First-principles data

Compound & Space group & System & Method & Remark & Result \\
\hline
diamond cubic Si & Fd-3m & interstitial Ca, in its lowest form at each charge & DD-r2SCAN & the spin is unsure & lowest eigenvalue of the elastic dipole tensor in charge state 0 (positive for lattice expansion) 11.2 eV; P2 (q = 0), elastic dipole tensor eigenvalue with P1 ≤ P2 ≤ P3 (positive for expansion) 11.2 eV; largest eigenvalue of the defect force-dipole tensor at charge 0 (positive when the defect expands the lattice) 12.4 eV \\
interstitial F in amorphous InGaZnO4 of low density (4.75 g/cm³) & - & at a site where it rests at charge -1 as a fluoride ion, with F bonded to Zn at 2.02 Å, In at 2.17 Å, Fermi level at the conduction band minimum, against ½F2 & HSE06 (relaxed in HSE06) & a learned potential made the glass; not checked against measurements; one site in one model & charged-state formation energy (q = -1) -3.65 eV \\
wurtzite aluminum nitride & - & C_Al, charge +1, C3v symmetry, atom: the defect's C, with 4 N as neighbours & r2SCAN & - & maximum eigenvalue of the atom's 3×3 on-site Hessian block (all other atoms frozen) 23.3 eV/Å²; middle eigenvalue of the on-site force-constant matrix with all other atoms held fixed 21.8 eV/Å²; smallest eigenvalue of the on-site force-constant matrix with all other atoms held fixed 21.8 eV/Å² \\
oxygen vacancy in amorphous In–Ga–Zn–O (In:Ga:Zn = 3:1:2) & - & 168-atom sample no. 6 & HSE06 (relaxed in HSE06) & a learned potential made the glass; not checked against measurements; corrected for the glass's own relaxation; a lower path may be missing & effective long-range hopping barrier with the deepest site as energy zero, charge +2 1.44 eV \\
reaction Ni(iPr-dad)2(g) + 4 SiH2Cl2(g) → NiSi2(s) + 4 CH3C(CH2)NH2(g) + 2 SiCl2(g) + 2 C2H4(g) + 4 HCl(g) & - & iPr-dad: 1,4-diisopropyl-1,4-diazabutadiene & r2SCAN+rVV10//rev-vdW-DF2 & this method missed its lab check, putting depositions too far uphill & ΔEel for the reaction 7.32 eV; reaction free energy ΔG(T = 200 °C, pi = 1 bar for each gas) 1.60 eV; reaction free energy ΔG(T = 300 °C, pi = 1 bar for each gas) 0.45 eV; reaction free energy ΔG(T = 400 °C, pi = 1 bar for each gas) -0.70 eV \\
zinc blende silicon carbide & - & Cl_C & r2SCAN & - & no. of unpaired electrons for defect charge +3 0.0; no. of unpaired electrons for defect charge +2 1; no. of unpaired electrons for defect charge +1 0.0; local magnetic moment on the Cl atom in charge state +2, within its PAW sphere 0.01 μB \\
ScAg2 & I4/mmm & r2SCAN structure & r2SCAN with spin–orbit coupling + Boltzmann transport with a constant relaxation time & the same calculation in r2SCAN missed its lab check on Hall coefficients for a constant mean free path; the mean Hall coefficient's sign depends on the scattering that is assumed & initial slope dρ_H/dB of the ordinary Hall resistivity for B ∥ a at 295 K (negative if electron-like) -3.10 ×10⁻¹⁰ m³/C; 295 K low-field ordinary Hall coefficient (B along c, electrons negative, holes positive) 1.28 ×10⁻¹⁰ m³/C; ordinary ⟨RH⟩ (295 K, B → 0, orientation average) -1.64 ×10⁻¹⁰ m³/C \\
bare Ta(110) & - & reaction MoOCl4 → MoOCl3* + Cl*, 1.23 nm² cell, gas at 10 Pa & transition-state theory on rev-vdW-DF2//r2SCAN+rVV10 & this method missed its lab check on sticking probabilities; a lower, reacted state exists; an upper limit; no saddle was found; other bonds change too & common logarithm of the net per-site reaction rate in s⁻¹ at 150 °C, competition from other reactions ignored 4.2; common logarithm of the net per-site reaction rate in s⁻¹ at 250 °C, competition from other reactions ignored 4.2; common logarithm of the net per-site reaction rate in s⁻¹ at 350 °C, competition from other reactions ignored 4.1; common logarithm of the net per-site reaction rate in s⁻¹ at 450 °C, competition from other reactions ignored 4.1 \\
the gas-phase reaction GeCl3(OSiMe3) → GeCl3 + OSiMe3 & - & - & PBE0-D3(BJ) & - & Ge-O bond length to the leaving ligand in the reactant 1.716 Å; cumulative Wiberg-Mayer bond order of the leaving ligand to the remaining fragment 0.84; relaxed bond stiffness (inverse compliance) of the bond being cleaved 467 N/m; QTAIM charge of the leaving ligand in the reactant -0.58 e; vertical electronic dissociation energy (unrelaxed fragments) 423 kJ mol⁻¹ \\
1,3-dimethylimidazol-2-ylidene adsorbed on Mo(110), with half a layer of O in threefold hollows (2×1) & - & coverage 0.89 per nm², intact & vdW-DF2 & - & shortest C_ads–Mo_surf bond distance 2.37 Å \\
non-crystalline SiO2 with 4.1 surface OH groups per square nanometer & - & reaction O-H* + HfCpCl3 → O-Hf(C5H5)Cl2* + HCl (HfCpCl3 = trichloro(cyclopentadienyl)hafnium) at a full inhibitor layer of bis(dimethylamino)dimethylsilane (bound by SiMe2(NMe2)2 + H* → SiC4H12N* + C2H7N; 2.1 per nm²), 1.45 nm² cell, gas at 10 Pa & transition-state theory on HSE06-D3(BJ)//r2SCAN+rVV10 & not checked against measurements; one patch of a glass that a learned potential made; the slab has a lower form; with estimated vibrations & activation energy of the reaction from the adsorbed state, from the local Arrhenius slope at 250 °C 1.09 eV; log10 of the rate constant from the adsorbed state in s⁻¹ at 250 °C 0.7; log10(k_rev/s⁻¹) at 250 °C 10.9; log10 of the reactive sticking probability at 250 °C -9.8 \\
hydroxylated monoclinic HfO2 (001) facet with 7.6 μ-OH groups per nm² & - & surface O atom (bonded to 2 Hf; accepting an H bond from O; 0.3 Å below the surface's top heavy atom; one of 4 alike) & r2SCAN+rVV10 & - & minimum O–Hf bond length 1.96 Å; longest O–Hf bond length 2.01 Å; hydrogen-bond distance to the H of the donor O–H group 1.97 Å \\
reaction RuH(PF3)(g) → RuH(g) + PF3(g) & - & - & CCSD(T)//ωB97X-D3(BJ) & not checked against measurements & bond cleavage energy at 0 K 2.13 eV \\
bare Ru(0001) & - & reaction C2F3O2* → C2F3O* + O* at a full inhibitor layer of CF3COOH (bound by CF3COOH → C2O2F3* + ½ H2; 6.3 per nm²), 1.57 nm² cell & r2SCAN+rVV10 & this method missed its lab check on layers' densities and losses & barrier height 1.37 eV \\
iridium (Ir) & Fm-3m & Ag on Ir's site at the coherent twin boundary on (111) & RPBE on r2SCAN geometries & not checked against measurements & ΔE_seg (site adjacent to the fault plane, nearest position, negative = segregation favored) -0.152 eV \\
gas-phase dissociation BMeBr⁺ → BBr + CH3⁺ & - & - & ωB97M-V//ωB97X-D3(BJ) & not checked against measurements & 0 K dissociation energy 6.05 eV \\
Sn_Ga-H complex near the a-Al2O3/a-InGa3Zn2O8 interface & - & 6.3 Å into the amorphous InGa3Zn2O8 from interface 1 & TASK & one site in one model; a metastable level in HSE06; the same calculation in HSE06 missed its lab check & thermodynamic charge-state transition energy (+1/0) measured from the valence band top of amorphous InGa3Zn2O8 1.55 eV \\
solid Ti(C5H5)2(CH3Se)2 (CH3Se has SMILES C[Se-]) & - & molecular crystal, space group P41212, 4 formula units per primitive cell & rev-vdW-DF2 & this method missed its lab check on differences between like compounds; melting and decomposition are ignored; this method overstates metal-organics' vapor pressures, on average over tenfold; this functional's sublimation energies depend on the pseudopotentials & log10 VP (Pa, 25 °C) -5.5; log10 VP (Pa, 150 °C) 0.7; log10 VP (Pa, 200 °C) 2.2; log10 VP (Pa, 250 °C) 3.5; sublimation temperature at 1 Torr vapor pressure 469 K \\
bare (001)-oriented monoclinic WO3 surface & - & ordered monolayer of the phosphonic acid C8H19O3P (R-PO(OH)2 → RPO3H* + H*, R = octyl, H* on a surface anion), 3.69 molecules per nm², 2 per cell & rev-vdW-DF2 & not checked against measurements; protons moved, so the layer isn't quite the equation's product & grafting energy per molecule from the vapour onto the ungrafted surface (favourable when negative) -2.48 eV; SAM formation energy per area vs the unfunctionalized surface and gas-phase precursor (favorable when negative) -9.2 eV/nm² \\
porous organosilicate glass (SiCOH) with two methyl groups to three Si (modelled as Si27C18O45H54) & - & reaction Si-O + H2O → Si-OH + H-O of one molecule with one Si-O bond, at one 1.62 Å bond picked as typical, with the attacked Si bonded to 3 O and 1 C, and the leaving O to 2 Si at an angle of 141° to the bond, before the molecule comes & r2SCAN+rVV10 & the glass is a bond-switching model & net charge on the attacked Si by Bader partitioning 3.15 e; partial charge (Bader) on the leaving O -1.64 e \\
MgSiO3 with an amorphous structure & - & reaction Si-O + H2O → Si-OH + H-O of one molecule with one Si-O bond, at one 1.71 Å bond picked for a low product, with the attacked Si bonded to 4 O, and the leaving O to 2 Si and 1 Mg at angles of 112° and 112° to the bond, at the transition state & r2SCAN+rVV10 & a learned potential made the glass; other bonds change too & magnitude of the imaginary frequency with all other glass atoms fixed 265 1/cm; d(Si–O) between the attacked and leaving atoms 1.80 Å; Si–O distance (attacked atom to the molecule's O) 2.14 Å; distance between the attacking molecule's oxygen and the transferring hydrogen 1.41 Å; distance of the transferred hydrogen atom from the leaving oxygen atom 1.06 Å \\
copper dialuminide (CuAl2) & I4/mcm & W_Cu & RPBE + defect scattering theory & not checked against measurements & isotropic average of the dilute-limit defect resistivity per at.% 17.3 μΩ cm per at.% \\
rock salt magnesium oxide & - & B_Mg, charge +1, B relaxed off the site, no free-carrier scattering, 1e20 defects/cm³ & HSE06 (partly with r2SCAN force constants) + T-matrix and Boltzmann transport & the same calculation in r2SCAN missed its lab check on dopants that give free carriers; the defect's scattering is probably a little low & phonon thermal conductivity at 300 K with mean free paths limited to 20 nm by boundary scattering 15.6 W/mK; phonon thermal conductivity at 300 K with mean free paths limited to 100 nm by boundary scattering 24.0 W/mK; phonon thermal conductivity at 300 K with mean free paths limited to 1000 nm by boundary scattering 32.6 W/mK \\
single Hf atom on freestanding 1H-MoS2 monolayer with two adjacent S column vacancies (four S atoms missing) & - & - & rev-vdW-DF2 on r2SCAN+rVV10 geometries & the same calculation in r2SCAN+rVV10 missed its lab check & transition-state energy for penetration relative to the free atom -4.33 eV; energy at the through-sheet saddle point with respect to an adatom on the defect-free sheet -1.72 eV \\
an O vacancy near the interface of SiO2 on relaxed Si0.25Ge0.75(001) & - & 0.1 Å into the Si0.25Ge0.75 from interface 1, total charge 0, reaction: Si-Si + H2 → Si-H + H-Si & r2SCAN+rVV10 & one path at one site in one model; not checked against measurements & relative energy of the transition state (zero: separated neutral site and H2 gas molecule) 2.12 eV; final-state energy relative to the isolated neutral site and gas-phase H2 0.45 eV \\
a free-standing (010) film of 6 cation layers cut from polar orthorhombic (Pca21) Hf0.5Zr0.5O2 & - & polar axis c, Hf and Zr in alternate planes, with 1 × (O replaced by 2 F) on each face per 27 Å² cell & one-shot HSE06 on r2SCAN+rVV10 orbitals and geometries & not checked against measurements; the k-mesh can miss a band edge & mean IE of the two faces 9.71 eV; mean electron affinity of the two faces 3.87 eV; calculated bandgap (counting any surface states) 5.8 eV \\
aqueous oxidation of the Si-H bond of Si(OH)-H on an edge of a ten-atom cage cut from silicon and capped with H, as on a (100) face (a cluster model of silicon) by HO2⁻ & - & 3 further explicit waters, etchant at 1 mol/L, multistep oxidation & ωB97M-V/C-PCM//B3LYP-D4 & this method missed its lab check & Gibbs free energy of association of the separated reactants into the reactant complex at 25 °C -17.4 kJ mol⁻¹; Gibbs free energy of the first transition state (Si-O bond formation) relative to the separated reactants at 25 °C 15.3 kJ mol⁻¹; Gibbs free energy of the intermediate (adduct) relative to the separated reactants at 25 °C -12.9 kJ mol⁻¹; Gibbs free energy of the product complex relative to the separated reactants at 25 °C -452.5 kJ mol⁻¹ \\
extra aluminum atom in phosphosilicate glass with a 1:8 P-to-Si ratio & - & charge +3, Fermi level at mid-gap, mean over cells' lowest sites & r2SCAN & not checked against measurements; the glass is a bond-switching model & heat of solution relative to bulk Al 2.63 eV; dissolution energy with respect to a free Al atom -0.96 eV \\
(2×1) phase of H-covered Ge(001) & - & band of the bend of GeH bonded to two Ge (the higher in wavenumber of 2 such; one mode per cell) at the reacting site after the step H* + H* → H2(g) (with both atoms from the first of two neighbouring top atoms that aren't dimerised (GeH-H and GeH-H); each site atom also has an outer H), 2.6 nm² cell & rev-vdW-DF2 & not checked against measurements; the product may have lower forms & IR intensity per cell with the field normal to the surface 0.1 km/mol \\
isolated slab with 8 metal-atom layers built from bulk antipolar Pbca ZrO2 in the (001) orientation & - & indexed on a 10.1 × 5.3 × 5.1 Å cell, bare & one-shot HSE06 on r2SCAN+rVV10 orbitals and geometries & not checked against measurements; the k-mesh can miss a band edge & mean IE of the two faces 7.75 eV; mean electron affinity of the two faces 2.67 eV; calculated bandgap (counting any surface states) 5.1 eV \\
cleavage of the Si–N bond of the silicon nitride cluster model Si(NH2)2F-NHSiH3 by H3PO4 in aqueous solution & - & 1 further explicit water, etchant at 1 mol/L, associative path & ωB97M-V/SMD//B3LYP-D4 & this method missed its lab check; probably overstates the barrier, as another protonated group would leave first; ωB97M-V's Si-N barriers are far below those from measured etch rates & Gibbs energy of activation at 25 °C taken as the largest increase from the reactants or any preceding minimum 28.2 kJ mol⁻¹; log10 of the Eyring rate constant per bond (s⁻¹) at 25 °C and 1 M etchant 7.9 \\
gas-phase dissociative electron attachment e⁻ + ZnMe(NHtBu) → Zn(NHtBu)⁻ + CH3 & - & - & B2GP-PLYP-D3(BJ)//ωB97X-D3(BJ) & not checked against measurements & thermodynamic energy threshold E_thr at 0 K 1.94 eV \\